Simulation summary

Q: What does r2SCAN+rVV10//rev-vdW-DF2 give for the dissociation of adsorbed SiH3Cl into adsorbed SiH2Cl and H on Ni/Si-terminated NiSi(111) with 6.9 preadsorbed Cl atoms per nm² (surface cell area 1.16 nm²) (remark: the same calculation in rev-vdW-DF2 missed its lab check on clean surfaces' barriers)?
A: The activation barrier from the adsorbed reactant is 0.52 eV.